First-principles data

formula & space group & case & functional & remark & result \\
\hline
KHF2 & I4/mcm & +0.75% uniaxial strain along [100] & DFT-r2SCAN & doubtful & hole mass (harmonic mean over directions) 4.723 m_e \\
Li2ZrF6 & P-31m & +0.5% biaxial strain in the (0001) plane & SCAN & doubtful & hole mass (harmonic mean over directions) 2.190 m_e \\
Mg4GeSnO8 & P3m1 & - & DFT-PBE & - & hole mass (harmonic mean over directions) 5.001 m_e \\
WSnO5 & I4mm & - & DFT-PBEsol & doubtful & hole mass (harmonic mean over directions) 1.503 m_e \\
Ti2ZrBa3O9 & Pmm2 & +3.6% biaxial strain in (001), no Poisson relaxation & DFT-r2SCAN & doubtful & hole mass (harmonic mean over directions) 1.391 m_e \\
PbB2SnO6 & R-3 & - & DFT-r2SCAN & - & hole mass (harmonic mean over directions) 1.881 m_e \\
AlGaSb2 & P3m1 & under uniaxial strain of -0.75% in the [11-20] direction & PBE+D3 & - & hole mass (harmonic mean over directions) 0.104 m_e \\
In2BiLaO6 & R32 & - & DFT-r2SCAN & - & hole mass (harmonic mean over directions) 2.076 m_e \\
Ba3ZrHf2O9 & P4/mmm & - & DFT-PBE & doubtful & hole mass (harmonic mean over directions) 1.264 m_e \\
GeSiO4 & P21 & at 6 GPa & DFT-PBE & - & hole mass (harmonic mean over directions) 1.861 m_e \\
α-lithium aluminium oxide & - & - & r2SCAN+D3(BJ) & - & hole mass (harmonic mean over directions) 1.752 m_e \\
PbS2O5 & P21/c & - & DFT-PBE & - & hole mass (harmonic mean over directions) 1.545 m_e \\
Cs2HgF4 & I4/mmm & at 2 GPa & DFT-PBEsol & - & hole mass (harmonic mean over directions) 0.815 m_e \\
AlGaO3 & R3 & - & DFT-PBE & doubtful & hole mass (harmonic mean over directions) 2.080 m_e \\
Li8SiGeO8 & Amm2 & +1% [010] uniaxial strain, lateral dimensions fixed & DFT-PBE & - & hole mass (harmonic mean over directions) 2.874 m_e; energy relative to the unstrained cell 0.315 meV/atom; uniaxial stress, positive in tension 1.617 GPa \\
CdZnGe2O6 & R3 & on the lattice of CdZnHf2O6 & WC & doubtful & hole mass (harmonic mean over directions) 2.920 m_e \\